First-principles data

We ran DFT-r2SCAN on Mn2Ga5 [P4/mbm] and found that its Im ε_inter at ħω = 0.5 eV is 94, its Im ε_inter at ħω = 0.75 eV is 67, its Im ε_inter at ħω = 1 eV is 53, its Im ε_inter at ħω = 1.25 eV is 40, its Im ε_inter at ħω = 1.5 eV is 33 and its Im ε_inter at ħω = 2 eV is 24.
When CoNi5Pt2 [C2/m] is calculated with DFT-r2SCAN, the spontaneous magnetization is 0.81 T and the spin polarization at the Fermi level is -73 %.
When Mg₂Pt₃Zn₄ [C2/m, no. 12] is calculated with DFT-r2SCAN, the electronic DOS at the Fermi energy is 0.29 per eV per atom.
When Sc₂RhGe [P2₁/m, no. 11] is calculated with DFT-r2SCAN, the reflectance at 450 nm is 45 %, the reflectance at 550 nm is 49 %, the reflectance at 633 nm is 52 % and the reflectance at 650 nm is 53 %.
We ran DFT-HSE06 on InF₂ [C2/c, no. 15] and found that its calculated direct gap E_g^dir is 1.92 eV and its calculated electronic band gap E_g with SOC included is 1.92 eV.
We ran DFT-HSE06 on LiBi₃O₄At₂ [Amm2, no. 38] and found that its calculated direct gap E_g^dir is 2.37 eV, its calculated electronic band gap E_g with SOC included is 0.94 eV and its calculated lowest direct bandgap including spin-orbit interaction is 0.99 eV.
We ran DFT-r2SCAN on Ca₂Pd₄Ga₅ [Fmmm, no. 69] and found that its unscreened Drude ħω_p is 4.43 eV, its unscreened plasma energy (minimum over polarisation directions) is 3.84 eV, its lowest bulk plasmon energy is 12.75 eV, its plasmonic figure of merit −ε′/ε″ at 633 nm is 0.44, its solar absorptance of an opaque sample is 37 % and its visible light transmittance of a 10 nm film is 35 %.
We ran DFT-r2SCAN on CmMnPO [P4/nmm] and found that its d_NN(Cm–O) is 2.31 Å and its NN Mn–P separation is 2.42 Å.